At the r²SCAN+rVV10 level, a molybdenum substitutional on tantalum in Ti-Ta-W compound TiTaW [P3m1] (1 out of 9) shows a density of states within about 0.4 eV of the Fermi level of 1.042 states/eV per atom.
According to r²SCAN+rVV10, a neutral cobalt-on-iridium antisite (next to 8 Co and 4 Ir) in Ir-Co compound Ir$_{3}$Co$_{5}$ [I4/mmm] (32-site supercell) has a density of states within about 0.4 eV of the Fermi level of 0.976 states/eV per atom, a spin polarisation near the Fermi level of -42.93 %, a net spin moment of the cell of 50.68 μB and a largest spin moment on one atom of 2.104 μB.
According to r2SCAN meta-GGA, a tin substitutional on gallium in Ta-V-Ga compound TaV$_{2}$Ga [P4/mmm] (12.5% Sn doping) has a density of states within about 0.4 eV of the Fermi level of 0.809 states/eV per atom.
According to r2SCAN meta-GGA, a neutral manganese-on-iridium antisite in Mn-Ir-Pt compound MnIrPt$_{2}$ [P4/mmm] (32-site supercell) has a density of states within about 0.4 eV of the Fermi level of 0.742 states/eV per atom, a spin polarisation near the Fermi level of 2.85 % and a largest spin moment on one atom of 4.089 μB.